Task: estimate the HSE06 hybrid DFT result for Zr-site Tc in m-zirconia (N↑ − N↓ equivalent to 1 μB at q = -4 and 0 μB at q = -5) (remark: one charge is never the lowest (negative U); such barriers missed their lab check, and real ones can be far lower).
Answer: electron capture barrier E_b (classical, CCD, initial charge state q = -4) 0.03 eV and Marcus barrier for electron capture in charge state -4 0.03 eV

Q: What does r²SCAN + T-matrix and Boltzmann transport give for Pb on Ga's site in beta-Ga2O3 in C2/m (octahedral Ga site, charge +1, no free-carrier scattering, 1e20 defects/cm³) (remark: this method missed its lab check on dopants that give free carriers)?
A: The mean phonon-defect scattering rate at 1.5 THz (mass perturbation only) is 2.7 ns⁻¹, the mean phonon-defect scattering rate at 2 THz (mass perturbation only) is 17 ns⁻¹, the mean phonon-defect scattering rate at 3 THz (mass perturbation only) is 100 ns⁻¹, the mean phonon-defect scattering rate at 4 THz (mass perturbation only) is 53 ns⁻¹ and the mean phonon-defect scattering rate at 6 THz (mass perturbation only) is 28 ns⁻¹.

Task: estimate the r²SCAN on HSE06 geometries result for a substitutional Bi atom complexed with a substitutional Se atom in silicon (Si) (charge 0, spin 1/2, about C3v symmetry, nucleus: Bi with 3 Si at 2.62 to 2.63 Å and 1 Se at 3.16 Å, part of the defect, 3.86 Å from the atom with the most spin) (remark: probably depends on the cell's size; rough, as it's sensitive to the k-mesh; the isotropic part lacks core polarization).
Answer: Fermi contact hyperfine coupling of ²⁰⁹Bi 245 MHz and b for ²⁰⁹Bi (A∥ = a + 2b) 1.98 MHz

Task: estimate the r²SCAN+rVV10 result for HNMe2 adsorbed on fluorinated bixbyite Y2O3(111), with 9.3 F per nm² (coverage 0.52 per nm², intact) (remark: one of several forms of this termination).
Answer: minimum N-Y distance between adsorbate N and surface Y 2.54 Å and largest adsorption-induced change in C-N bond length 0.019 Å

Q: What does r2SCAN meta-GGA give for Au on Si's site near the interface of pseudomorphic Si0.75Ge0.25 on Si(001) (d = 2.0 Å into Si from interface 1, 4 bonded Si neighbours) (remark: one site in one model)?
A: The thermodynamic charge transition level ε(0/-1) referenced to the Si0.75Ge0.25 valence band maximum is 0.22 eV.

Q: What does B3LYP-D4/C-PCM give for the intermediate in the aqueous cleavage of the Si-H bond of Si-H on the dimer of a nine-atom cage cut from Si(100) and capped with H (a cluster model of silicon) by NH2O⁻ (3 further explicit waters, etchant at 1 mol/L, associative path; at this point: adduct)?
A: The Si–H distance to the leaving group is 1.502 Å, the new-bond length d(Si–O) is 1.926 Å and the ∠(new ligand–central atom–leaving group) is 87 °.

Task: estimate the harmonic transition-state theory on r²SCAN+rVV10//rev-vdW-DF2 result for the reaction Ir(CH2CHCH2)3* → Ir(CH2CHCH2)2(CH2CHCH)* + H* on Ir(211) precovered with 2.2 CH2CHCH2 per nm² (1.82 nm² cell) (remark: the same calculation in rev-vdW-DF2 missed its lab check on clean surfaces' barriers; may be too fast, as any rise to the separated fragments isn't counted).
Answer: log10 of the forward rate coefficient in s⁻¹ at 200 °C 11.6, log10 of the forward rate coefficient in s⁻¹ at 300 °C 11.9, log10 of the forward rate coefficient in s⁻¹ at 400 °C 12.1 and log10 of the reactive uptake coefficient at 300 °C, excluding site blocking by the layer 0.0

Q: What does HSE06 on r²SCAN geometries give for an O atom (bonded to 1 In, 1 Ga and 2 Zn at 1.88 to 2.11 Å) in amorphous 2:3:1 indium-gallium-zinc oxide (undefected host, quenched structure no. 7) (remark: such values missed their lab check; a learned potential made the glass)?
A: The ¹⁷O QCC (C_Q) is -1.38 MHz.

Task: estimate the HSE06 on r²SCAN geometries result for 3C-SiC (F-43m) with In on 3.7% of the C sites (1.8×10²¹ cm⁻³) (periodic array of neutral dopants, at the undoped r2SCAN lattice, no spin-orbit coupling) (remark: not checked against measurements; dopant states pin the Fermi level, so the carrier count is an estimate).
Answer: computed mean energy of the second-lowest majority-spin impurity band in the gap above the valence band edge 1.90 eV, computed second-lowest majority-spin gap impurity band minimum relative to the VBM 1.50 eV, computed top of the second-lowest majority-spin impurity band in the band gap, measured from the valence-band maximum 2.20 eV and filling of the second-lowest spin-majority impurity band within the gap 100 %

Q: What does rev-vdW-DF2 give for MoO2Br2 adsorbed on the Si-terminated (110) face of Mo3Si after preadsorption of 7.4 CH3 species per nm² (in-plane cell area 1.35 nm²) (remark: the surface itself rearranges; the layer rearranges into a higher form than its reference, and a lower one may exist; the layer has a lower arrangement that the search missed)?
A: The longest Mo-O bond length in the adsorbate is 2.08 Å.

Q: What does r²SCAN+rVV10 give for the reaction H(g) → H(surface) on rutile SnO2(110), initially bare, after 4.7 H per nm² were adsorbed (surface area of 1.29 nm² per cell) (remark: not checked against measurements; a rebuilt layer, which a real surface needn't reach; electrons probably enter the slab's conduction band, so it's sensitive to the cell and method; sensitive to the slab's thickness)?
A: The average reaction energy from zero to this coverage is -3.14 eV.

Q: What does ωB97M-V//ωB97X-D3(BJ) give for the product complex of the gas-phase ligand exchange Al(CH3CH(CH3)O)(CH3)2 + Ga(CH3)3 → Al(CH3)3 + Ga(CH3CH(CH3)O)(CH3)2 (singlet) (remark: not checked against measurements)?
A: The enthalpy at 298 K with respect to the infinitely separated reactants is -109.5 kJ mol⁻¹.